Calculated properties

When YNi₃ZnAl in P2/m (using the CaNi₃ZnAl cell parameters) is calculated with BLYP, the density of states within about 0.2 eV of the Fermi level is 0.703 states/eV per atom.

We ran DFT-PBEsol on SrTi2Pt2 in I4/mmm (on the lattice of SrZr2Pt2) and found that its density of states within about 0.2 eV of the Fermi level is 0.762 states/eV per atom, its Drude plasma energy (mean over directions) is 3.144 eV, its Drude plasma energy (in the basal plane) is 3.470 eV, its Drude plasma energy (along c) is 2.359 eV, its resistivity times mean free path, ρλ (mean over directions) is 18.12 10⁻¹⁶ Ω m² and its resistivity times mean free path, ρλ (in the basal plane) is 15.34 10⁻¹⁶ Ω m².

When LaAgTe in P4/nmm (+0.75% uniaxial strain along [100]) is calculated with DFT-PBEsol, the density of states within about 0.2 eV of the Fermi level is 0.264 states/eV per atom, the energy relative to the unstrained cell is 0.172 meV/atom and the uniaxial stress, positive in tension is 0.258 GPa.

When Pt₂CuAl in Cmmm is calculated with SCAN, the density of states within about 0.2 eV of the Fermi level is 0.289 states/eV per atom, the mean Fermi velocity is 8.011 10⁵ m/s and the energy relative to the I4/mmm structure is 49.22 meV/atom.

We ran DFT (LDA) on Ag3PdNi in P2/m (at 16 GPa) and found that its density of states within about 0.2 eV of the Fermi level is 0.514 states/eV per atom.

When YScCdAg in P4mm is calculated with DFT (LDA), the density of states within about 0.2 eV of the Fermi level is 1.025 states/eV per atom and the mean Fermi velocity is 2.801 10⁵ m/s.

We ran DFT-PBEsol on SrMnRuP₂ in I4̄m2 (remark: not the ground state) and found that its density of states within about 0.2 eV of the Fermi level is 0.763 states/eV per atom, its spin polarisation near the Fermi level is -49.79 % and its largest spin moment on one atom is 1.077 μB.

We ran DFT-PBEsol on AgAl₃ in P2₁/m and found that its density of states within about 0.2 eV of the Fermi level is 0.351 states/eV per atom.

When V4Rh in I4/m is calculated with r²SCAN+SOC, the density of states within about 0.2 eV of the Fermi level is 0.696 states/eV per atom.

When MnGa in P2₁3 (under 5 GPa) is calculated with SOGGA, the density of states within about 0.2 eV of the Fermi level is 0.845 states/eV per atom, the spin polarisation near the Fermi level is -18.47 % and the largest spin moment on one atom is 1.889 μB.

When MnCo₅Ni₂ in I4/mmm is calculated with AM05, the density of states within about 0.2 eV of the Fermi level is 1.192 states/eV per atom, the spin polarisation near the Fermi level is -41.66 % and the largest spin moment on one atom is 2.861 μB.

We ran hybrid DFT (HSE06) on Na₃Au₂Br in P4/mmm and found that its density of states within about 0.2 eV of the Fermi level is 0.091 states/eV per atom.

When AuCu2SbS4 in I-42m (-2% uniaxial strain along [001]) is calculated with DFT (r2SCAN), the density of states within about 0.2 eV of the Fermi level is 0.080 states/eV per atom, the energy relative to the unstrained cell is 1.011 meV/atom and the uniaxial stress, positive in tension is -0.778 GPa.

When Sc2ZnIn in P4/mmm is calculated with DFT-PBEsol, the density of states within about 0.2 eV of the Fermi level is 0.751 states/eV per atom, the mean Fermi velocity is 2.767 10⁵ m/s, the shear modulus (Hill average) is 42.02 GPa, the Young's modulus (Hill average) is 107.1 GPa, the elastic constant C11 is 105.2 GPa and the elastic constant C12 is 64.09 GPa.

When Sn2Cd2SeTe3 in R3m is calculated with hybrid DFT (HSE06), the density of states within about 0.2 eV of the Fermi level is 0.102 states/eV per atom.

When Mg₃Nb₂ in R3̄m is calculated with hybrid DFT (HSE06), the density of states within about 0.2 eV of the Fermi level is 0.568 states/eV per atom.